B3LYP-D4/C-PCM gives the first transition state in the aqueous oxidation of the Ge-Sn bond of Ge(OH)3-SnH3 (a cluster model of GeSn) by peracetic acid (3 further explicit waters, etchant at 1 mol/L, multistep oxidation; at this point: Ge-O forms) (remark: a structure keeps a stray imaginary mode) a distance between the central Ge and the leaving Sn of 2.634 Å, an absolute value of the imaginary frequency of 44 1/cm, a Ge···O distance for the bond being formed of 3.035 Å and an entering group–reaction centre–leaving group angle of 89 °.